transition-state theory on ωB97M-V//r2SCAN+rVV10 predicts that HfCl4 adsorbed on a full inhibitor layer of butanoic acid (bound by nPrCOOH + OH* → C4H7O2* + H2O; 5.0 per nm²) on amorphous HfO$_{2}$ with 6.7 OH/nm² (simulation cell cross-section 1.19 nm²) (remark: not checked against measurements; one patch of a glass that a learned potential made; with estimated vibrations) has a 150 °C rate constant for desorption as the intact molecule, as log10(k/s⁻¹) of 11.4, a 250 °C rate constant for desorption as the intact molecule, as log10(k/s⁻¹) of 12.4 and a 350 °C rate constant for desorption as the intact molecule, as log10(k/s⁻¹) of 13.1.